Relaxed structures from a DFT study of interstitial H near the interface of amorphous SiO2 on β-Ga2O3(-201)

They can include metastable forms and reference structures, such as a clean host or a free molecule. Learned potentials proposed many of the starting structures, and made any amorphous part.

A periodic cell (Ga120HO312Si66, net moment 1 μB), relaxed in HSE06:
499
Lattice="10.9108 10.5813 0 -10.2616 10.5813 0 0 0 27.0751" pbc="T T T"
Ga -6.517 6.825 0.309
Ga 4.075 6.841 0.327
Ga -2.282 11.117 0.383
Ga 8.288 11.225 0.359
Ga -0.13 13.289 0.45
Ga -0.347 2.932 0.68
Ga 1.739 4.779 0.714
Ga 2.142 15.265 0.683
O -0.852 1.169 0.893
O 3.49 5.173 0.86
O -4.818 7.17 0.938
O 5.796 7.194 0.916
O -2.577 9.353 0.915
O 8.017 9.444 0.869
O 3.833 15.757 0.926
O -0.545 11.532 1.005
O -1.302 17.279 1.043
O -1.635 6.552 1.077
O 1.62 13.616 1.11
O 1.389 3.067 1.187
O 2.422 10.912 1.206
O -8.181 11.001 1.217
O 0.508 19.58 1.25
O -7.63 8.013 1.324
Ga -4.254 8.83 1.338
O 0.169 8.837 1.301
Ga 6.362 8.859 1.311
O 0.981 16.613 1.318
O 3.016 8.001 1.405
O -3.357 12.211 1.367
O 7.227 12.241 1.422
O -4.321 4.484 1.501
O -5.493 10.112 1.499
O 5.117 10.118 1.529
O -6.172 12.979 1.481
O 4.401 12.976 1.481
O -1.17 14.479 1.48
O -3.983 15.075 1.46
O -1.551 3.889 1.606
O 0.801 5.983 1.703
Ga -2.811 13.81 2.2
Ga -5.713 14.669 2.232
Ga -1.259 19.038 2.216
Ga 0.092 0.12 2.321
Ga -1.592 8.427 2.289
Ga -4.972 11.802 2.321
Ga 5.601 11.803 2.34
Ga 7.739 13.823 2.319
Ga 4.865 14.659 2.265
Ga -3.718 16.705 2.333
Ga 1.706 18.149 2.348
Ga -4.053 6.107 2.375
Ga 1.453 7.55 2.433
Ga -7.115 9.628 2.382
Ga 3.504 9.62 2.416
Ga 0.412 10.615 2.381
Ga -7.804 12.691 2.432
Ga 2.74 12.663 2.367
Ga -0.645 16.032 2.484
Ga -0.925 5.469 2.57
O -3.44 7.99 2.994
O 7.186 8.025 2.962
O -8.901 9.33 3.308
O 1.68 9.317 3.348
O -1.115 9.989 3.344
O 9.481 10.037 3.265
O 1.099 12.089 3.34
O -0.164 17.868 3.344
O 0.764 1.532 3.35
O 2.97 3.686 3.427
O 5.055 5.688 3.39
O -0.584 7.268 3.442
O -4.492 13.458 3.436
O 3.252 14.239 3.386
O -2.322 15.955 3.434
O 5.354 16.258 3.423
O -2.666 5.325 3.48
O -6.796 11.335 3.462
O 3.788 11.329 3.454
O 6.071 13.455 3.474
O -6.107 8.539 3.638
O -3.935 10.678 3.615
O 6.658 10.694 3.642
O -1.751 12.858 3.595
O 2.576 17.061 3.621
O -2.076 2.272 3.663
O 4.517 8.541 3.675
O 0.44 14.985 3.651
O 0.111 4.383 3.755
O 2.296 6.536 3.793
Ga -0.061 13.285 4.147
Ga -0.389 2.693 4.22
Ga 1.824 4.821 4.248
Ga -6.639 6.883 4.214
Ga -4.455 9.05 4.248
Ga 6.171 9.055 4.249
Ga -2.272 11.196 4.156
Ga 8.327 11.182 4.171
Ga 2.137 15.377 4.231
Ga 4.018 6.88 4.265
Ga -9.047 9.431 5.206
Ga 1.533 9.411 5.247
Ga -4.678 13.664 5.243
Ga -0.313 17.901 5.233
Ga -2.827 5.218 5.318
Ga -0.669 7.315 5.304
Ga -6.858 11.525 5.304
Ga 3.723 11.514 5.295
Ga 5.909 13.646 5.285
Ga -2.494 15.811 5.278
O -7.377 9.843 5.832
O 3.21 9.835 5.846
O -2.983 14.135 5.831
O -0.794 16.232 5.839
O 1.369 18.34 5.792
O -3.314 3.541 5.873
O -1.139 5.643 5.91
O 1.014 7.762 5.861
O -5.173 11.992 5.862
O 5.404 11.974 5.879
O -4.017 6.407 6.041
O 6.578 6.408 6.02
O -1.873 8.5 6.019
O 8.738 8.493 5.971
O -10.21 10.613 6.013
O 0.37 10.609 6.023
O -2.385 11.301 6.034
O 8.208 11.285 6.048
O -0.175 13.399 6.03
O -0.506 2.807 6.087
O 1.67 4.91 6.11
O -6.777 7.015 6.062
O 3.839 7.022 6.107
O -4.594 9.158 6.07
O 6.015 9.153 6.074
O -8.01 12.72 6.097
O 2.579 12.717 6.087
O -5.825 14.828 6.087
O 4.75 14.82 6.089
O 1.993 15.494 6.076
Ga -1.213 10.04 7.025
Ga 9.385 10.029 7.017
Ga -1.974 13.045 7.05
Ga 0.689 1.557 7.086
Ga -2.295 2.452 7.083
Ga 2.889 3.669 7.12
Ga -0.091 4.542 7.122
Ga -5.554 5.788 7.079
Ga 5.046 5.787 7.094
Ga 2.071 6.661 7.091
Ga -3.405 7.922 7.099
Ga 7.199 7.917 7.083
Ga -6.369 8.807 7.105
Ga 4.225 8.795 7.118
Ga 6.411 10.931 7.122
Ga -4.182 10.951 7.12
Ga 1.009 12.142 7.062
Ga 3.208 14.243 7.116
Ga 0.232 15.128 7.08
Ga 2.395 17.251 7.066
O -1.098 1.215 8.086
O 3.265 5.412 8.122
O 0.522 6.085 8.129
O -5.172 7.55 8.077
O 5.438 7.545 8.086
O -7.922 8.205 8.081
O 2.667 8.203 8.1
O -2.997 9.686 8.072
O 7.611 9.667 8.067
O 4.844 10.349 8.111
O -5.751 10.364 8.1
O -0.779 11.814 8.07
O 1.411 13.902 8.139
O -1.325 14.543 8.127
O 3.581 15.998 8.105
O 0.845 16.67 8.088
O 1.089 3.315 8.166
O -1.654 3.948 8.173
O -3.498 12.47 8.15
O 7.085 12.452 8.163
O 0.145 19.528 8.232
O -4.506 4.722 8.317
O -2.357 6.819 8.301
O -0.194 8.957 8.251
O -8.572 11.069 8.325
O 2.01 11.072 8.316
O -4.17 15.305 8.317
O -2.017 17.395 8.277
O -6.35 13.198 8.384
O 4.234 13.192 8.38
Ga -0.664 7.282 8.825
Ga -9.084 9.39 8.849
Ga 1.497 9.394 8.849
Ga -0.329 17.859 8.814
Ga -2.829 5.149 8.906
Ga -2.492 15.732 8.895
Ga -6.897 11.53 8.969
Ga 3.689 11.522 8.96
Ga 5.913 13.645 8.96
Ga -4.67 13.651 8.962
Ga -1.239 1.331 9.927
Ga -5.326 7.667 9.943
Ga 5.268 7.661 9.947
Ga -3.166 9.817 9.943
Ga 7.429 9.808 9.938
Ga -0.917 11.916 9.914
Ga 0.946 3.422 10.04
Ga 3.123 5.518 9.975
Ga 1.274 14 10.019
Ga 3.449 16.1 9.961
O -3.606 8.089 10.394
O 6.99 8.082 10.391
O -1.443 10.248 10.394
O 9.149 10.24 10.394
O -5.773 5.966 10.461
O 4.815 5.963 10.469
O 0.407 1.769 10.582
O 2.624 3.875 10.616
O 0.732 12.35 10.565
O 2.951 14.455 10.598
O -0.768 7.303 10.681
O -6.405 8.911 10.677
O 4.188 8.903 10.683
O 1.312 9.41 10.685
O -0.437 17.88 10.669
O 1.637 19.988 10.683
O -2.93 5.197 10.782
O 2.03 6.76 10.774
O -4.287 10.943 10.817
O 6.308 10.932 10.816
O -7.121 11.721 10.784
O 3.467 11.717 10.775
O -4.635 13.821 10.819
O 5.95 13.817 10.818
O -2.593 15.779 10.769
O 2.356 17.342 10.761
O -0.231 4.572 10.939
O 0.1 15.152 10.919
O -1.945 12.867 11.252
O 8.641 12.863 11.262
Ga -2.62 7.036 11.601
Ga -0.37 9.167 11.595
Ga -2.288 17.612 11.596
Ga -0.042 19.746 11.596
Ga 0.49 6.181 11.689
Ga -7.891 8.362 11.735
Ga 2.697 8.361 11.737
Ga 0.82 16.759 11.678
Ga -4.532 15.5 11.802
Ga 6.057 15.503 11.794
Ga -5.927 10.448 11.945
Ga 4.663 10.441 11.943
Ga -8.777 11.277 11.901
Ga 1.81 11.274 11.89
Ga -1.821 4.136 11.986
Ga -3.845 12.42 11.967
Ga 6.745 12.412 11.964
Ga -6.73 13.376 12.015
Ga 3.862 13.371 12
Ga -1.488 14.715 11.969
O -1.95 8.649 12.443
O 8.643 8.641 12.442
O -4.228 6.473 12.623
O 6.366 6.469 12.621
O 0.115 10.746 12.624
O 10.7 10.743 12.63
O -7.652 9.997 12.675
O 2.936 9.998 12.672
O 4.189 4.415 12.833
O 0.687 7.857 12.832
O -5.507 12.166 12.771
O 5.082 12.161 12.764
O 4.517 14.991 12.821
O 1.017 18.438 12.827
O 1.92 2.302 12.926
O -1.628 5.95 12.941
Ga -1.141 11.989 12.902
Ga 9.446 11.988 12.913
O 2.247 12.884 12.911
O -1.296 16.527 12.932
O 1.414 5.155 13.017
O -6.939 7.278 13.008
O 3.649 7.28 13.015
O 1.741 15.735 13.006
O -4.895 9.37 13.174
O 5.695 9.366 13.174
O -3.287 14.263 13.167
O 7.305 14.263 13.176
O -0.9 3.096 13.342
O -2.779 11.324 13.33
O 7.809 11.318 13.336
O -0.574 13.679 13.329
Ga -3.118 9.513 13.517
Ga 7.473 9.508 13.514
Ga 3.087 5.68 13.586
Ga 3.416 16.255 13.573
Ga 0.839 3.537 13.735
Ga -5.207 7.636 13.72
Ga 5.385 7.632 13.718
Ga 1.165 14.117 13.724
Si -2.184 6.576 14.411
Si -1.854 17.154 14.403
O 7.385 7.848 14.509
O -3.207 7.851 14.512
Si 0.548 7.881 14.463
Si 0.876 18.461 14.459
Si -3.596 3.865 14.829
Si -3.276 14.45 14.819
O -0.822 7.226 15.037
O 0.856 9.377 14.956
O -0.492 17.801 15.03
O 1.18 19.956 14.956
O 1.65 6.854 15.061
O -2.465 15.833 15.148
O 1.978 17.436 15.057
O -2.792 5.254 15.158
O 0.762 4.18 15.449
O 4.85 7.249 15.415
O -5.751 7.261 15.416
O 1.083 14.763 15.437
O -2.612 13.137 15.523
O 7.98 13.133 15.534
O -4.761 14.568 15.495
O 5.828 14.56 15.504
O -0.992 10.997 15.632
O 3.475 15.742 15.644
O 3.147 5.169 15.671
O 9.597 10.988 15.651
Si 1.835 16.071 15.943
Si 1.505 5.494 15.956
Si -10.085 10.443 16.108
Si 0.492 10.447 16.102
O 1.172 1.14 16.296
O 1.495 11.717 16.305
Si 4.195 4.113 16.417
Si -2.148 11.868 16.401
Si 8.444 11.866 16.418
O -7.005 13.387 16.437
O 3.569 13.387 16.434
Si 4.512 14.69 16.411
Si -5.715 8.045 16.779
Si 4.887 8.037 16.776
O -6.665 9.382 16.859
O 3.927 9.366 16.855
O -3.386 10.951 16.913
O 7.206 10.953 16.936
O 6.411 8.498 17.148
O -4.19 8.499 17.154
Si -8.123 12.592 17.293
Si 2.467 12.581 17.299
O 0.929 5.935 17.373
O 0.508 9.569 17.446
O 1.284 16.501 17.372
O 0.866 20.147 17.453
O -1.659 1.755 17.725
O -1.344 12.338 17.71
O 4.529 4.592 17.936
O 4.819 15.177 17.933
O -6.307 7.158 18.02
O 4.307 7.151 18.023
Si -3.822 9.808 18.013
Si 6.769 9.799 18.024
O -2.452 4.168 18.225
O -7.219 11.65 18.215
O 3.389 11.64 18.204
O -2.113 14.755 18.236
O 1.314 2.959 18.32
Si -6.758 10.126 18.305
Si 3.827 10.11 18.3
O 1.649 13.515 18.345
Si -5.707 5.914 18.836
Si 4.924 5.911 18.833
Si 0.189 6.28 18.771
O -1.431 6.444 18.76
O -5.206 10.145 18.84
O 5.377 10.122 18.844
Si 0.544 16.851 18.769
O -1.073 17.029 18.755
Si -2.101 2.748 18.895
O -4.104 6.12 18.86
Si 0.998 9.222 18.945
Si -1.777 13.325 18.888
O -3.738 16.71 18.86
O -2.583 9.534 19.027
O 8.002 9.523 19.048
Si 1.348 19.79 18.952
O 2.585 9.469 19.145
Si -2.67 5.477 19.151
O -7.98 9.469 19.167
Si -2.308 16.066 19.165
O 0.778 7.669 19.291
O 1.142 18.234 19.294
O -3.142 12.804 19.587
O 7.435 12.807 19.582
Si 0.669 3.457 19.728
O 0.575 5.068 19.749
Si 0.983 14.022 19.74
O 0.912 15.634 19.748
O -0.037 10.1 19.847
O -0.823 2.841 19.88
O -0.506 13.405 19.875
O 0.3 20.651 19.853
Si -1.583 9.792 20.282
Si 9.014 9.794 20.291
O 4.369 5.892 20.354
O 4.624 16.471 20.351
O -2.672 4.979 20.689
O -2.288 15.588 20.711
O 1.515 3.068 21.026
O -2.186 11.008 21.138
O 8.451 11.05 21.115
Si 7.286 12.149 21.063
Si -3.294 12.166 21.077
O 1.767 13.635 21.075
O -1.465 8.537 21.299
O 5.829 11.489 21.275
O -4.788 11.576 21.259
O -1.164 19.161 21.361
O 3.364 10.259 21.714
O -7.302 10.361 21.757
Si 4.47 5.582 21.959
Si 4.717 16.176 21.963
Si -3.289 4.351 22.054
O -2.848 13.325 22.111
O 7.653 13.316 22.111
Si -2.886 14.946 22.081
Si -6.101 11.42 22.193
Si 4.49 11.382 22.175
O 3.873 12.855 22.245
O -4.462 15.277 22.184
O 6.059 15.309 22.182
Si 2.368 3.377 22.36
O 3.091 4.819 22.35
O -6.708 12.887 22.365
Si 2.676 13.906 22.373
O 3.367 15.366 22.38
O 0.91 8.781 22.527
O 1.179 19.456 22.61
Si -0.736 8.615 22.752
Si 2.2 9.759 22.797
Si -0.468 19.292 22.827
Si -8.436 9.85 22.867
O 4.644 6.846 22.959
O -6.072 6.878 22.953
O -2.347 4.904 23.227
O 1.576 11.17 23.239
O -1.958 15.529 23.262
O -9.052 11.235 23.392
O -1.225 7.291 23.546
O -1.316 9.928 23.508
O 9.233 10.068 23.535
O -5.56 10.972 23.641
O -0.978 17.986 23.64
O 1.416 3.203 23.682
O 4.932 11.041 23.687
O 1.771 13.674 23.741
O -7.51 9.224 24.027
O 3.087 9.167 24.004
Si -2.316 6.232 24.146
O -3.837 6.72 24.233
Si -1.927 16.804 24.272
Si 0.884 1.849 24.399
Si -5.378 7.156 24.432
Si 1.252 12.25 24.368
Si 5.276 7.14 24.455
O -3.477 17.155 24.492
Si 4.431 9.851 24.638
O -0.328 12.099 24.647
O -0.708 1.744 24.672
O 5.563 8.73 24.673
Si -6.18 9.915 24.674
O -5.149 8.717 24.864
Si -1.263 10.769 24.884
Si 9.271 10.981 24.867
H 0.834 15.233 25.428
O -1.896 5.834 25.634
O -6.297 6.539 25.595
O 4.26 6.676 25.602
O 7.956 11.453 25.644
O -2.571 11.257 25.657
O -1.306 16.387 25.693
O 2.01 11.942 25.774
O 1.602 1.626 25.853
O -0.643 9.68 25.931
O 9.909 9.956 25.96
O 4.092 10.427 26.111
O -6.528 10.686 26.056
O 0.54 18.098 26.216
O 0.229 7.212 26.326
O -8.784 9.587 26.285
O 0.914 15.588 26.32
O 1.811 9.331 26.352
O 0.092 4.631 26.731
Si 0.374 8.757 26.728
Si 2.597 10.707 26.662
Si -8.002 10.946 26.659
Si 0.701 19.602 26.678
Si -0.818 6.045 26.797
Si -0.246 16.839 26.865

A periodic cell (Ga120HO312Si66, charge -1), relaxed in HSE06:
499
Lattice="10.9108 10.5813 0 -10.2616 10.5813 0 0 0 27.0751" pbc="T T T"
Ga 4.124 6.848 0.298
Ga -6.415 6.796 0.355
Ga -2.246 11.211 0.387
Ga 8.325 11.171 0.366
Ga 2.207 15.441 0.373
Ga -0.018 13.583 0.643
Ga -0.304 2.885 0.675
Ga 1.774 4.772 0.694
O -0.804 1.112 0.839
O 3.527 5.178 0.822
O -0.476 11.758 0.826
O 5.832 7.187 0.918
O -2.515 9.429 0.924
O 8.049 9.402 0.903
O -1.589 6.535 1.05
O -4.707 7.192 0.968
O 1.757 13.751 1.039
O 1.455 3.025 1.09
O 3.918 15.823 1.109
O -1.415 17.105 1.136
O -8.214 10.867 1.203
O 2.369 10.961 1.201
O 0.184 8.913 1.27
Ga 6.381 8.85 1.343
O 0.478 19.44 1.263
O -7.515 8.011 1.375
O 3.05 8.017 1.382
Ga -4.178 8.863 1.366
O -3.304 12.233 1.445
O 7.269 12.219 1.404
O -4.248 4.489 1.514
O -5.436 10.122 1.549
O 5.136 10.122 1.525
O -6.13 12.972 1.497
O 4.453 12.995 1.479
O -3.936 15.05 1.487
O -1.488 3.86 1.603
O 1.158 16.512 1.58
O 0.86 5.989 1.701
O -1.137 14.387 1.813
Ga 0.48 10.728 2.246
Ga -5.684 14.69 2.219
Ga -1.526 8.504 2.302
Ga -10.093 10.63 2.274
Ga 5.626 11.811 2.336
Ga 2.775 12.775 2.335
Ga 7.783 13.799 2.297
Ga 4.91 14.691 2.267
Ga -3.622 16.69 2.323
Ga -1.225 19.022 2.281
Ga -3.973 6.113 2.381
Ga 1.501 7.567 2.432
Ga -7.06 9.598 2.417
Ga 3.525 9.64 2.424
Ga -4.935 11.803 2.351
Ga -7.776 12.688 2.406
Ga -2.815 13.815 2.375
Ga 1.844 18.048 2.355
Ga -0.873 5.479 2.539
Ga -0.512 16.042 2.545
O -3.347 8.041 3.016
O 7.202 8.028 2.992
O 0.788 1.532 3.283
O -8.872 9.292 3.314
O 1.719 9.337 3.325
O 9.533 10.049 3.261
O -1.032 10.094 3.268
O 1.107 12.178 3.266
O 2.978 3.701 3.384
O 5.092 5.702 3.364
O -0.517 7.315 3.42
O 3.799 11.348 3.434
O -0.197 17.854 3.415
O -2.58 5.371 3.479
O -5.415 5.676 3.511
O -6.787 11.331 3.462
O 6.126 13.446 3.465
O -4.484 13.464 3.484
O 3.351 14.217 3.481
O -2.3 15.937 3.501
O 6.69 10.696 3.639
O -2.044 2.276 3.659
O 0.148 4.387 3.739
O -6.035 8.542 3.686
O 4.538 8.558 3.684
O -3.892 10.694 3.667
O 2.333 6.551 3.797
O -1.761 12.859 3.76
O 0.484 15.014 3.815
O 2.671 17.106 3.773
Ga -0.348 2.688 4.189
Ga 1.855 4.835 4.235
Ga -2.219 11.173 4.204
Ga 8.365 11.182 4.158
Ga -0.048 13.311 4.178
Ga 2.214 15.391 4.241
Ga -6.524 6.874 4.268
Ga 4.064 6.883 4.255
Ga -4.387 9.056 4.277
Ga 6.193 9.064 4.26
Ga -9.03 9.4 5.202
Ga 1.558 9.426 5.218
Ga -2.798 5.232 5.306
Ga -0.636 7.323 5.287
Ga -6.841 11.509 5.307
Ga 3.741 11.536 5.272
Ga -4.656 13.656 5.29
Ga 5.929 13.665 5.266
Ga -2.483 15.81 5.318
Ga -0.309 17.881 5.277
O -7.365 9.834 5.848
O 3.227 9.857 5.843
O -3.29 3.557 5.865
O -1.106 5.656 5.904
O 1.04 7.779 5.857
O -5.164 11.984 5.892
O 5.421 11.992 5.873
O -2.983 14.145 5.909
O -0.802 16.238 5.937
O 1.364 18.342 5.856
O -1.842 8.507 6.013
O 8.745 8.494 6
O -10.186 10.602 6.01
O 0.392 10.612 6.022
O 8.231 11.29 6.042
O -0.476 2.805 6.066
O 1.694 4.916 6.101
O -3.976 6.412 6.067
O 6.586 6.415 6.052
O -6.723 7.028 6.115
O 3.862 7.031 6.104
O -4.559 9.16 6.099
O 6.028 9.167 6.084
O -2.367 11.279 6.081
O -7.989 12.717 6.09
O 2.6 12.717 6.104
O -0.156 13.392 6.079
O -5.814 14.833 6.096
O 4.788 14.828 6.114
O 2.034 15.498 6.116
Ga -1.181 10.036 7.044
Ga 9.403 10.03 7.015
Ga 0.708 1.55 7.069
Ga -2.273 2.456 7.061
Ga 2.903 3.669 7.117
Ga -0.064 4.545 7.104
Ga -5.52 5.791 7.108
Ga 5.058 5.795 7.106
Ga 2.095 6.672 7.077
Ga -3.373 7.925 7.118
Ga 7.209 7.925 7.102
Ga -6.347 8.797 7.121
Ga 4.24 8.811 7.109
Ga -4.157 10.938 7.137
Ga 6.424 10.944 7.115
Ga 1.034 12.141 7.073
Ga -1.945 13.039 7.078
Ga 3.234 14.25 7.122
Ga 0.262 15.121 7.106
Ga 2.419 17.242 7.086
O -1.08 1.219 8.077
O 3.281 5.419 8.121
O 0.551 6.085 8.126
O -5.135 7.552 8.107
O 5.447 7.559 8.097
O -7.899 8.201 8.11
O 2.69 8.208 8.102
O -2.969 9.671 8.098
O 7.619 9.681 8.075
O -5.732 10.357 8.12
O 4.861 10.361 8.115
O -0.755 11.798 8.092
O 3.614 15.998 8.133
O 0.874 16.661 8.136
O 1.11 3.317 8.155
O -1.624 3.948 8.161
O -3.479 12.457 8.18
O 7.109 12.46 8.159
O 1.435 13.897 8.165
O -1.3 14.525 8.183
O -4.477 4.725 8.339
O -2.326 6.82 8.316
O -0.169 8.955 8.267
O -8.56 11.072 8.328
O 2.026 11.075 8.335
O -4.164 15.309 8.339
O -2.014 17.405 8.313
O 0.149 19.537 8.256
O -6.338 13.199 8.389
O 4.252 13.2 8.397
Ga -0.631 7.277 8.831
Ga -9.07 9.391 8.849
Ga -0.315 17.857 8.819
Ga -2.795 5.146 8.905
Ga 1.522 9.394 8.856
Ga -2.477 15.728 8.902
Ga -6.883 11.53 8.968
Ga 3.706 11.53 8.966
Ga -4.656 13.647 8.965
Ga 5.936 13.646 8.962
Ga -1.23 1.336 9.913
Ga 7.43 9.823 9.937
Ga -0.908 11.92 9.926
Ga 0.959 3.425 10.026
Ga 3.133 5.526 9.97
Ga -5.311 7.668 9.961
Ga 5.273 7.675 9.951
Ga -3.154 9.818 9.958
Ga 1.281 14.006 10.031
Ga 3.461 16.103 9.977
O -3.594 8.094 10.422
O 6.99 8.101 10.414
O -1.436 10.254 10.42
O 9.149 10.255 10.409
O -5.763 5.971 10.487
O 4.82 5.978 10.477
O 0.413 1.776 10.579
O 2.632 3.884 10.615
O 0.735 12.359 10.591
O 2.954 14.463 10.623
O -0.754 7.304 10.687
O -6.39 8.912 10.696
O 4.191 8.916 10.688
O 1.321 9.414 10.694
O -0.432 17.886 10.679
O 1.646 19.995 10.688
O -2.911 5.2 10.783
O 2.04 6.767 10.773
O -4.278 10.942 10.833
O 6.307 10.945 10.818
O -7.113 11.725 10.785
O 3.472 11.723 10.785
O -4.637 13.821 10.825
O 5.958 13.821 10.823
O -2.593 15.781 10.782
O 2.368 17.346 10.779
O -0.214 4.575 10.933
O 0.107 15.156 10.939
O -1.942 12.871 11.261
O 8.649 12.872 11.253
Ga -2.603 7.033 11.607
Ga -0.36 9.169 11.605
Ga -2.28 17.618 11.598
Ga -0.036 19.75 11.595
Ga 0.505 6.183 11.687
Ga -7.883 8.367 11.742
Ga 2.703 8.369 11.741
Ga 0.827 16.765 11.684
Ga -4.522 15.507 11.796
Ga 6.067 15.5 11.807
Ga 4.665 10.452 11.945
Ga -8.77 11.279 11.895
Ga 1.815 11.279 11.901
Ga -1.805 4.137 11.974
Ga -5.919 10.449 11.954
Ga -3.842 12.424 11.976
Ga 6.745 12.422 11.966
Ga -6.719 13.378 12.005
Ga 3.864 13.376 12.009
Ga -1.485 14.72 11.977
O -1.932 8.642 12.464
O 8.655 8.643 12.458
O -4.213 6.469 12.638
O 6.371 6.473 12.629
O 0.122 10.749 12.639
O 10.708 10.749 12.629
O -7.647 10.004 12.681
O 2.941 10.003 12.683
O 4.199 4.416 12.828
O 0.691 7.855 12.836
O -5.505 12.168 12.779
O 5.084 12.167 12.774
O 4.522 14.995 12.835
O 1.015 18.436 12.83
O 1.927 2.308 12.921
O -1.623 5.943 12.947
Ga -1.138 11.991 12.9
Ga 9.449 11.99 12.892
O 2.253 12.887 12.928
O -1.302 16.527 12.943
O 1.42 5.161 13.022
O -6.936 7.284 13.021
O 3.65 7.283 13.011
O 1.742 15.742 13.022
O -4.889 9.373 13.188
O 5.697 9.375 13.176
O -3.292 14.262 13.171
O 7.29 14.265 13.17
O -0.9 3.099 13.335
O -2.774 11.324 13.338
O 7.812 11.325 13.327
O -0.577 13.681 13.338
Ga -3.11 9.513 13.522
Ga 7.475 9.514 13.512
Ga 3.099 5.679 13.578
Ga 3.419 16.259 13.58
Ga 0.84 3.538 13.726
Ga -5.199 7.636 13.723
Ga 5.385 7.639 13.714
Ga 1.163 14.119 13.727
Si -2.192 6.57 14.411
Si -1.87 17.156 14.406
O -3.205 7.853 14.524
Si 0.537 7.879 14.465
O 7.376 7.856 14.516
Si 0.861 18.462 14.459
Si -3.622 3.868 14.82
Si -3.292 14.449 14.82
O 0.827 9.38 14.949
O 1.161 19.963 14.94
O -0.826 7.21 15.042
O -0.506 17.801 15.035
O 1.646 6.868 15.072
O 1.965 17.448 15.069
O -2.814 5.252 15.156
O -2.49 15.838 15.154
O 0.742 4.186 15.439
O -5.748 7.251 15.415
O 4.827 7.251 15.402
O 1.066 14.764 15.44
O -2.626 13.138 15.523
O 7.951 13.131 15.514
O -4.782 14.548 15.491
O 5.802 14.555 15.499
O 3.133 5.158 15.638
O -1.028 10.983 15.649
O 9.561 10.981 15.625
O 3.452 15.745 15.651
Si 1.495 5.495 15.941
Si 1.81 16.078 15.943
Si -10.121 10.446 16.088
Si 0.464 10.445 16.099
O 1.127 1.147 16.287
O 1.454 11.726 16.288
Si 4.165 4.099 16.4
Si -2.184 11.865 16.404
Si 8.401 11.854 16.384
O -7.051 13.384 16.436
O 3.539 13.388 16.444
Si 4.488 14.688 16.41
Si -5.731 8.045 16.772
Si 4.844 8.039 16.763
O -6.685 9.38 16.841
O 3.894 9.377 16.839
O 7.156 10.94 16.884
O -3.433 10.957 16.908
O -4.212 8.505 17.164
O 6.366 8.489 17.153
Si -8.169 12.589 17.292
Si 2.416 12.59 17.294
O 0.943 5.918 17.372
O 0.504 9.561 17.437
O 1.229 16.508 17.361
O 0.822 20.143 17.426
O -1.401 12.333 17.725
O 9.19 12.317 17.704
O 4.483 4.586 17.916
O 4.805 15.176 17.927
O 4.237 7.148 17.992
O -6.339 7.159 18.006
Si -3.857 9.82 18.019
Si 6.729 9.807 17.999
O -2.543 4.149 18.183
O -7.266 11.638 18.205
O 3.317 11.636 18.207
O -2.238 14.736 18.23
O 1.265 2.939 18.332
Si -6.797 10.117 18.29
Si 3.791 10.115 18.288
O 1.58 13.522 18.324
O -1.45 6.41 18.701
Si 0.47 16.852 18.75
O -1.151 16.999 18.73
Si -5.722 5.92 18.818
Si 4.842 5.911 18.816
O -4.122 6.145 18.822
Si 0.17 6.263 18.752
O 5.343 10.147 18.822
O -5.249 10.15 18.836
Si -2.183 2.735 18.861
Si 0.983 9.206 18.937
Si -1.865 13.319 18.894
O -3.822 16.725 18.871
Si 1.301 19.79 18.926
O 7.973 9.549 19.01
O -2.618 9.568 19.039
Si -2.704 5.469 19.107
O -8.023 9.445 19.134
O 2.571 9.442 19.141
Si -2.398 16.056 19.155
O 0.74 7.656 19.281
O 1.054 18.242 19.271
O -3.221 12.77 19.598
O 7.368 12.776 19.563
Si 0.587 3.442 19.726
O 0.534 5.055 19.74
Si 0.913 14.033 19.721
O 0.849 15.644 19.731
O -0.912 2.847 19.843
O -0.046 10.095 19.831
O 0.273 20.68 19.819
O -0.583 13.433 19.864
O 4.236 5.876 20.313
Si -1.592 9.816 20.277
Si 8.989 9.803 20.256
O 4.629 16.477 20.334
O -2.702 4.977 20.645
O -2.386 15.57 20.697
O 1.707 13.645 21.042
O 1.342 3.035 21.067
O 8.427 11.04 21.105
O -2.133 11.061 21.132
Si -3.329 12.131 21.094
Si 7.259 12.134 21.057
O -1.501 8.566 21.301
O -4.75 11.406 21.344
O 5.816 11.456 21.296
O -1.178 19.138 21.281
O -7.259 10.233 21.715
O 3.321 10.285 21.714
Si 4.325 5.588 21.924
Si 4.713 16.161 21.942
Si -3.291 4.347 22.023
O -6.738 12.849 22.076
O 3.851 12.891 22.123
O -2.989 13.328 22.115
O 7.649 13.312 22.082
Si -3.011 14.947 22.067
Si -6.143 11.371 22.167
Si 4.448 11.414 22.158
O -4.577 15.33 22.163
O 6.055 15.29 22.162
Si 2.317 3.294 22.322
O 2.989 4.757 22.325
Si 2.643 13.925 22.322
O 3.344 15.378 22.322
O 0.879 8.809 22.506
O 1.198 19.343 22.495
Si -0.447 19.216 22.735
Si -0.761 8.651 22.75
Si -8.434 9.743 22.79
Si 2.144 9.809 22.792
O -6.065 6.848 22.937
O 4.369 6.89 22.888
O -2.314 4.902 23.17
O -9.089 11.139 23.231
O 1.484 11.206 23.217
O -2.06 15.486 23.247
O -1.213 7.309 23.531
O -1.334 9.968 23.509
O 9.27 9.969 23.489
O -0.94 17.889 23.512
O 1.498 3.034 23.718
O -5.816 11.128 23.729
O 4.834 11.148 23.7
O 1.774 13.684 23.687
O 6.661 6.772 23.95
O -7.561 9.159 24.011
O 3.012 9.252 24.027
Si -2.281 6.217 24.111
Si -2.085 16.874 24.09
O -3.8 6.69 24.198
Si 5.159 7.226 24.304
Si 1.215 12.31 24.348
Si 0.921 1.658 24.364
Si -5.321 7.183 24.375
O -5.062 8.783 24.558
O 5.462 8.8 24.612
Si -6.225 9.865 24.635
Si 4.359 9.943 24.645
O -0.66 1.573 24.692
O -0.36 12.168 24.681
Si -1.276 10.816 24.887
Si 9.313 10.808 24.873
O -1.845 5.808 25.591
O -6.168 6.682 25.628
O 4.332 6.676 25.562
O 8.004 11.308 25.642
O -2.585 11.297 25.665
O -1.879 16.659 25.654
O -8.608 11.886 25.773
O 1.967 11.988 25.755
O -0.648 9.711 25.91
O 9.917 9.709 25.91
H 2.424 15.822 25.977
O -6.541 10.357 26.141
O 4.061 10.505 26.128
O 0.24 7.238 26.309
O -8.831 9.26 26.33
O 1.806 9.373 26.343
O 0.354 17.768 26.317
O -0.068 15.126 26.646
O 0.136 4.64 26.72
Si 0.372 8.786 26.701
Si -8.049 10.635 26.659
Si 2.555 10.77 26.654
Si 0.621 19.294 26.689
Si -0.783 6.041 26.767
Si -0.723 16.603 26.771
